anatase TiO2 (I41/amd), Fe on Ti's site, charge -2, spin 2, about D2d symmetry, nucleus: Ti with 6 O at 1.83 to 2.00 Å, 3.75 Å from the atom with the most spin, mean of 4 alike; DD-PBE0 on HSE06 geometries (remark: hardly checked against measurements for such a metal); A_iso(⁴⁷Ti) -0.60 MHz; ⁴⁷Ti anisotropic hyperfine coupling b (A∥ = a + 2b) 0.20 MHz